Simulation summary

A Ni-on-Hf substitution in monoclinic HfO₂ (charge -1, spin 1/2, about C1 symmetry, nucleus: Hf with 7 O at 2.04 to 2.25 Å, 3.78 Å from the atom with the most spin) was studied in DD-PBE0 on HSE06 geometries (remark: the ground state is unsure), where its atomic spin population (Voronoi partitioning) equals -0.001 electrons.
Within HSE06 on r²SCAN geometries, an O atom (bonded to 2 In and 2 Ga; 3.06 Å from the defect) at interstitial H (charge +1; as a hydroxyl; nearest metals In at 2.4 Å, In at 2.6 Å, Ga at 2.6 Å, Ga at 2.6 Å and Zn at 2.7 Å) in amorphous indium gallium zinc oxide with an atomic ratio of In:Ga:Zn = 3:2:1 (remark: such values missed their lab check; a learned potential made the glass) is found to have a NQCC C_Q for ¹⁷O of 3.51 MHz.
A Zn atom (bonded to 4 O at 1.92 to 2.02 Å) in amorphous indium gallium zinc oxide with an atomic ratio of In:Ga:Zn = 4:2:3 (pristine, quenched model 1) was studied in r2SCAN (remark: such values missed their lab check; a learned potential made the glass; the sign means little, as η is near 1), where its ⁶⁷Zn quadrupole coupling constant (C_Q) equals 5.8 MHz and its ηQ equals 0.99.
the reaction acac* + O* → CH3C(O)CHC(CH2)O* + OH* on Cu(111) (acac: acetylacetonate) was studied in RPBE//rev-vdW-DF2 (remark: not checked against measurements), where its reaction energy for separately adsorbed reactants and products equals 0.36 eV.
Within rev-vdW-DF2, an antiparallel bilayer of WSe2 in AbA CbC stacking (anion positions in capital letters, lowest atomic plane first) (remark: not checked against measurements) is found to have an interlayer shear mode of rigid layers of 10.0 cm-1 and a layer-breathing phonon frequency with the layers treated as rigid of 23.2 cm-1.
Within transition-state theory on PBE0-D3(BJ), the gas-phase reaction Ir(C5Me5)(cod) + NH3 → Ir(NH2)(cod) + C5Me5H (cod: 1,5-cyclooctadiene) (remark: not checked against measurements; the saddle lies below the separated products; the functionals disagree widely; a species has a lower, rearranged form; the barrier from the reactants' complex may be much higher) is found to have a log10 of the reaction frequency per molecule (s⁻¹) in 100 Pa of co-reactant at 200 °C of -17.9, a log10 of the reaction frequency per molecule (s⁻¹) in 100 Pa of co-reactant at 300 °C of -14.5 and a log10 of the reaction frequency per molecule (s⁻¹) in 100 Pa of co-reactant at 400 °C of -12.2.
Within PBEsol on r²SCAN geometries, an interstitial Ba atom in OSG (SiCOH) with two methyl groups per three Si atoms (averaged over the lowest-energy site in each cell) (remark: not checked against measurements; the glass is a bond-switching model) is found to have an E(2+/0) - E_VBM of 3.61 eV.
LuNi₂Al₃ (P6/mmm, no. 191) (r²SCAN geometry) was studied in LAK, where its ballistic-limit conductance per cross-sectional area, current crossing the (0001) plane equals 0.488 ×10¹⁵ S/m², its ballistic-limit conductance per cross-sectional area, current crossing the (101̄0) plane equals 0.416 ×10¹⁵ S/m², its ballistic-limit conductance per cross-sectional area, current crossing the (112̄0) plane equals 0.414 ×10¹⁵ S/m² and its ballistic-limit conductance per cross-sectional area, current crossing the (101̄1) plane equals 0.501 ×10¹⁵ S/m².
An F atom (bonded to Si of the surface; one of 2 alike) of reacted F2 (split into 2 × F (on Si)) on bare NiSi(010), in the setting Pnma, whose b is the shortest axis (coverage 0.89 per nm²) was studied in PBEsol ΔSCF on r²SCAN+rVV10 geometries (remark: not checked against measurements; the thin slab distorts; the surface is metastable, as it has a lower form; other products may be lower), where its F 1s core-level shift (CLS) in binding energy from F bonded to F in the free F₂ molecule, after addition of the adsorbate-free work function equals -7.10 eV.
ScNi (Pm-3m) ((001) top surface, current in that plane and perpendicular to [100], single crystal with fully diffuse surfaces) was studied in r²SCAN + a Boltzmann size-effect model (remark: not checked against measurements; its bulk resistivity comes from a calculation that missed its lab check), where its ρ_film (5 nm, 295 K) equals 12.0 μΩ cm, its ρ_film (10 nm, 295 K) equals 10.3 μΩ cm and its ρ_film (20 nm, 295 K) equals 9.30 μΩ cm.
substitutional Ru on the W site in amorphous WN (averaged over sites) was studied in RPBE on r²SCAN geometries (remark: not checked against measurements; a learned potential made the glass), where its substitution energy relative to bulk Ru and bulk W equals 0.89 eV.
Within r²SCAN-D4//ωB97X-D3(BJ), the gas-phase dissociation TaCl4(NMe2) → TaCl3(NMe2) + Cl (remark: not checked against measurements) is found to have a bond strength (BDE, 0 K) of 3.90 eV.
Within transition-state theory on rev-vdW-DF2//r²SCAN+rVV10, the reaction [C2H3O2]* + Ru(tmm)(CO)3 → [C2H3O2]Ru(tmm)(CO)2* + CO (Ru(tmm)(CO)3 = tricarbonyl(trimethylenemethane)ruthenium) at a full inhibitor layer of acetic acid (bound by AcOH → C2H3O2* + ½ H2; 7.4 per nm²) on bare W(110) surface (supercell area 1.48 nm², p_gas = 10 Pa) (remark: not checked against measurements; an unconfirmed saddle; with estimated vibrations) is found to have an activation energy for reaction out of the adsorbed state from the Arrhenius equation at 250 °C of 1.54 eV, a base-10 logarithm of the unimolecular rate constant from the adsorbed state in s⁻¹ at 250 °C of -4.5, a log kb (base 10, backward reaction, s⁻¹) at 250 °C of 6.2 and a log10 of the reaction probability at 250 °C of -20.2.
A Sc-on-Ti substitution in anatase (TiO₂) (chemical potentials referenced to the elemental phases) was studied in rev-vdW-DF2 with HSE06 band edges (remark: not checked against measurements), where its formation energy with the Fermi level at midgap equals 0.51 eV and its favored charge state for the Fermi level at the gap center equals -1 e.
the Σ67 (776)[1-10] symmetric tilt grain boundary in bcc Ta was studied in r2SCAN (remark: not checked against measurements; may depend on the cell's size), where its work of separation equals 4.43 J m⁻².
A Hg-on-Si substitution in 4H-SiC (Si_h site, net magnetic moment 2 μB when the charge is 0 and 1 μB when it is -1) was studied in HISS (remark: this method missed its lab check), where its E(0/-) - E_VBM equals 1.29 eV and its E_CBM - E(0/-) equals 2.39 eV.
InP (F-43m) with Si on 3.7% of the In sites (7.3×10²⁰ cm⁻³) (periodic array of neutral dopants, at the undoped r2SCAN+rVV10 lattice, no spin-orbit coupling) was studied in HSE06 on r²SCAN geometries (remark: this method missed its lab check), where its theoretical change in Eg with doping (host-like valence edge to host-like conduction edge) equals -0.201 eV.
Within PBE0-D3(BJ)/SMD//B3LYP-D4, the aqueous oxidation of the Si-Si bond of SiH3-SiH3 (a cluster model of silicon) by H2O2 with H3O⁺ (3 further explicit waters, etchant at 1 mol/L, its parts already together, one-step oxidation) (remark: this method missed its lab check) is found to have a Gibbs free energy of association of the separated reactants into the reactant complex at 25 °C of 22.1 kJ/mol, a Gibbs energy of the transition state relative to the separated reactants (2 Si-O bonds form, Si-Si breaks, O-O breaks and 3 H transfers, 25 °C) of 116.4 kJ/mol and a relative Gibbs energy of the post-reaction complex (25 °C, separated reactants as zero) of -467.0 kJ/mol.
Within HSE06 on r²SCAN+rVV10 geometries, rutile TiO2 with 1 Y for Ti and 1 F for O in 8 formula units (lowest arrangement found, stress-free, space group Cm) (remark: not checked against measurements) is found to have a theoretical VBM–CBM gap of 3.73 eV.
boron-doped wurtzite Al₀.₆₇Sc₀.₃₃N (2.08% of cation sites) (fully relaxed, one Al₃₁Sc₁₆BN₄₈ SQS, uniform switching through the layered hexagonal (P6_3/mmc) structure) was studied in r2SCAN, where its Ps = ΔP/2 along the c axis equals 110.4 μC/cm².
TiO₂:Be,H (rutile, 1 Be_Ti + 2 H_i in 16 f.u.) (most stable ordering identified (P1), optimized at zero stress, undistorted rutile axes labeled so that a ≤ b) was studied in PBEsol (remark: the same calculation in r2SCAN+rVV10 missed its lab check; the rutile cell is partly reconstructed; the rutile cell can't hold a distortion that may lower it; the cell is polar, so this may be a frozen ferroelectric's response; undoped rutile TiO2 comes out much too soft), where its soft-mode wavenumber along a equals 79 cm-1, its soft-mode frequency along the b axis equals 86 cm-1, its soft-mode frequency ωs in the c direction equals 63 cm-1, its a-axis soft-mode contribution normalized to the a-axis ionic dielectric constant equals 0.14, its soft-mode fraction of the ionic dielectric constant along b equals 0.12 and its soft-mode fraction of the ionic dielectric constant along c equals 0.48.
The reaction Co* + 2 Cl* + NH3(g) → Co vacancy + CoCl2(NH3)(g) at a top Co atom (originally bonded to 5 Cl) on CoCl₂(101̄4) slab (lateral cell area of 1.49 nm²) was studied in r²SCAN+rVV10 (remark: not checked against measurements), where its ΔE_overall per atom removed equals 1.61 eV.
Within HSE06 on r²SCAN+rVV10 geometries, a bilayer of α-In2Se3 (fourfold side down) in AbBcA CbBaC stacking (anion positions in capital letters, lowest atomic plane first) (remark: not checked against measurements; a layer's own planes slip at some shifts, so it may keep its form only by symmetry) is found to have a VBM energy at 0.30 of the Γ→M path referenced to the vacuum level above of -6.958 eV, a proportion of the valence-band-edge state localised in layer 1 from the bottom of 0.00 %, a proportion of the valence-band-edge state localised in layer 2 from the bottom of 100 %, a conduction band minimum at Γ relative to the top vacuum level of -6.757 eV, a share of the CBM partial charge density in layer 1 from the bottom of 94 % and a share of the CBM partial charge density in layer 2 from the bottom of 6 %.
Within scalar-relativistic r²SCAN, an isolated system of one neutral calcium atom and one neutral silver atom (lowest state found, E_int/Vnn, with Vnn the nuclear repulsion energy) (remark: not checked against measurements) is found to have a screening function Φ(R = 2 Å) of 0.000132, a screening function Φ(R = 2.2 Å) of -8.06e-05 and a screening function Φ(R = 2.4 Å) of -0.000208.
The Ti-P pair (Ti on Al's site and P on Al's site) in Al (Fm-3m) (108-site supercell) was studied in PBEsol on rescaled r²SCAN geometries (remark: the same calculation in r2SCAN missed its lab check on indium's pairs in Cu and Ag; takes r2SCAN's k-mesh correction, which is too large for this functional), where its E_bind for the most energetically favourable geometry found (positive if bound) equals 0.163 eV.
Within scalar-relativistic r²SCAN, an isolated system of one neutral phosphorus atom and one neutral selenium atom (lowest-energy electronic state found) is found to have a HOMO level at 0.2 Å separation of -4.31 eV, a HOMO level at 0.25 Å separation of -3.59 eV, a HOMO level at 0.3 Å separation of -4.15 eV, a HOMO level at 0.35 Å separation of -3.93 eV, a HOMO level at 0.4 Å separation of -3.55 eV and a HOMO level at 0.45 Å separation of -3.34 eV.
A Cl atom (bonded to Mo, and to Ir of the surface; Cl-Mo 2.57 Å, Cl-surface Ir 2.38 Å; one of 2 alike) of intact adsorbed MoOCl4 on pristine Ir(111) (surface coverage 0.98 nm⁻²) was studied in r²SCAN ΔSCF on r²SCAN+rVV10 geometries (remark: its lab check passed, but had no case like this; partly dissociated, with a bond stretched by over 18%; at best metastable, as a reacted form is lower), where its BE(Cl 2p3/2) relative to the Fermi edge with single-line experimental calibration equals 198.01 eV.
Within LAK on r²SCAN geometries, an In atom (bonded to 6 O; 3.57 Å from the defect) at interstitial H (charge -1; as H on metal; nearest metals Zn at 1.7 Å, In at 1.8 Å, Ga at 3.0 Å, Zn at 3.0 Å and Ga at 3.5 Å) in amorphous phase of InGaZnO₄ (270 K/ps quench) (remark: such values missed their lab check, which had only other elements; a learned potential made the glass; usually not the lowest form at this charge) is found to have a ¹¹⁵In nuclear quadrupole coupling constant (C_Q) of 226 MHz.
Within rev-vdW-DF2, the reaction Rh(CH2CHCH2)3(g) + 21/2 H2(g) → Rh(s) + 9 CH4(g) (remark: this method missed its lab check, putting depositions too far uphill) is found to have an electronic energy of reaction of -10.44 eV, a reaction Gibbs energy at 200 °C with all gaseous species at partial pressures of 1 bar of -7.94 eV, a reaction Gibbs energy at 300 °C with all gaseous species at partial pressures of 1 bar of -7.73 eV and a reaction Gibbs energy at 400 °C with all gaseous species at partial pressures of 1 bar of -7.49 eV.
A surface Si atom (bonded to 3 Si, and to Cl of the adsorbate; 0.3 Å below the adsorbate-free surface's top heavy atom) beside reacted Si2Cl6 (split into Cl5Si2 (on Si) and Cl (on Si)) on clean Si(100)-p(2×2) with buckled dimers (surface coverage 0.85 nm⁻²) was studied in HSE06 ΔSCF on r²SCAN+rVV10 geometries (remark: its lab check passed, but had no case like this; other products may be lower), where its Si 2p3/2 binding energy (referenced to the vacuum level of the adsorbate-free surface, calibrated to one measured line) equals 105.20 eV and its ΔEB(Si 2p3/2) relative to the substrate line equals 0.91 eV.
the aqueous cleavage of the Ti-N bond of Ti(OH)3-NHTi(OH)3 (a cluster model of the oxidised surface of a nitride of Ti) by water (helped by NH3) (hydrolysis reaction, 3 additional explicit waters, etchant concentration 1 mol/L) was studied in ωB97M-V/SMD//B3LYP-D4 (remark: this method missed its lab check; the metal has fewer neighbors than in many solids, so may react far more easily than its film; the metal may hold too few waters; ωB97M-V's barriers on metals are below measured ones; forms with a further bridge, which can be much lower, were left out), where its ΔG‡(25 °C, largest rise from reactants or any earlier minimum) equals 28.3 kJ/mol and its log10 of the reaction rate per bond in 1/s from the Eyring equation at 25 °C with 1 M etchant equals 7.8.
Within r2SCAN, an O atom (bonded to 3 Ga; 3.09 Å from the defect) at an O vacancy (charge +2; the missing O was bonded to 1 In and 2 Ga; nearest metals In at 2.1 Å, Ga at 2.3 Å, Ga at 2.5 Å, Ga at 2.6 Å and Ga at 3.5 Å) in amorphous indium gallium zinc oxide with an atomic ratio of In:Ga:Zn = 2:3:1 (remark: not checked against measurements; a learned potential made the glass; without the cell's charged background, about 0.2 eV higher per unit of positive charge; with the core hole its sign may differ) is found to have an initial-state ΔBE(O 1s) vs. the O mean in the defect-free film of 0.90 eV and an initial-state O 1s core-level binding energy shift relative to the same atom in the defect-free structure of 0.05 eV.